Computed values

[DD-r²SCAN] alpha-Al2O3, substitutional carbon impurity at the aluminum site next to a substitutional calcium impurity at the aluminum site, minimum-energy configuration at every charge state (remark: not checked against measurements): charge-state transition level (−/2−) referenced to the VBM = 6.69 eV, rate of change with pressure of ET − EV for the (-1/-2) level = 15 meV/GPa, pressure derivative of the (-1/-2) level depth below the conduction-band minimum = 35 meV/GPa
[DD-RSH-CAM] luzonite-type Ga0.75Al0.25As, substitutional calcium impurity at the aluminum site, atomically ordered alloy (remark: not converged with the cell's size; this method missed its lab check): charge-state transition level (0/−) referenced to the VBM = 0.27 eV, charge-state transition level (0/−) under the CBM = 1.62 eV
[DD-RSH-CAM] rutile (TiO2), chlorine interstitial (remark: a lower state may be missing; an unsure finite-size correction; this method missed its lab check): charge-state transition level (5+/3+) referenced to the VBM = 2.02 eV, charge-state transition level (5+/3+) under the CBM = 2.10 eV
[DD-RSH-CAM] GaAl7N8 (Cm), C on N's site, an ordered alloy, on the 2a site with 3 Al + 1 Ga neighbours at a mean 1.91 Å (remark: this method missed its lab check): charge-state transition level (3+/+) referenced to the VBM = 0.84 eV, charge-state transition level (3+/+) under the CBM = 5.15 eV
[r²SCAN with HSE06 band edges] HfSiO4 (I41/amd), N on O's site (remark: the host's gap may be too narrow; this method missed its lab check): charge-state transition level (0/−) referenced to the VBM = 2.62 eV, charge-state transition level (0/−) under the CBM = 4.63 eV
[DD-r²SCAN] 4H-SiC, substitutional germanium impurity at the silicon site next to a substitutional magnesium impurity at the silicon site, first defect on the hexagonal (h) and second on the cubic (k) Si site, net magnetic moment 2 μB when the charge is 0 and 1 μB when it is -1 (remark: the pair isn't bound at some charges): charge-state transition level (0/−) referenced to the VBM = 0.83 eV, charge-state transition level (0/−) under the CBM = 2.68 eV
[DD-RSH-CAM] zincblende ZnS (F-43m), substitutional hydrogen impurity at the sulfur site (remark: this method missed its lab check): charge-state transition level (+/−) referenced to the VBM = 3.00 eV, charge-state transition level (+/−) under the CBM = 1.09 eV
[DD-RSH-CAM] cristobalite-like GeSe2 (I-42d), Bi on Ge's site (remark: spin-orbit coupling matters here, and is left out; a charge may not be stable; this method missed its lab check): charge-state transition level (+/0) referenced to the VBM = 0.97 eV, charge-state transition level (+/0) under the CBM = 1.88 eV, charge-state transition level (0/−) referenced to the VBM = 1.13 eV, charge-state transition level (0/−) under the CBM = 1.72 eV
[DD-PBE0 on r²SCAN geometries] Ni atom dissolved interstitially in amorphous GeO2, mean of per-cell minimum-energy sites (remark: not checked against measurements; a learned potential made the glass; charge or spin leaves the guest in some cells; an electronic state is unsure): charge-state transition level (0/−) referenced to the VBM = 7.44 eV
[DD-r²SCAN] InGaZnO4 (P2/m), substitutional lithium impurity at the zinc site next to a fluorine interstitial, cation-ordered structure, total magnetic moment 2 μB for q = 0 and 1 μB for q = -1 (remark: the same atoms are lower as another defect): charge-state transition level (0/−) referenced to the VBM = 1.55 eV, charge-state transition level (0/−) under the CBM = 2.54 eV
[DD-RSH-CAM] ordered Mg0.5Zn0.5O (Pmc2_1), palladium interstitial, atomically ordered alloy (remark: a lower state may be missing; less sure for a partly filled d or f shell; the host's gap may be too wide; this method missed its lab check): charge-state transition level (4+/3+) referenced to the VBM = 0.91 eV, charge-state transition level (4+/3+) under the CBM = 4.83 eV, charge-state transition level (3+/2+) referenced to the VBM = 1.16 eV, charge-state transition level (3+/2+) under the CBM = 4.58 eV, charge-state transition level (2+/+) referenced to the VBM = 2.68 eV, charge-state transition level (2+/+) under the CBM = 3.05 eV
[HSE06] hexagonal BN, substitutional beryllium impurity at the boron site, overall spin moment 1 μB when the defect charge is 0, 0 μB when it is -1: charge-state transition level (0/−) referenced to the VBM = 0.68 eV, charge-state transition level (0/−) under the CBM = 4.86 eV; vs experimental value: BN (cubic, F-43m): defect level above the valence band = 0.23 eV (for Be, acceptor, activation energy); BN (zinc blende, F-43m): defect level above the valence band = 0.3 eV (for Be, acceptor, activation energy, electrical measurements)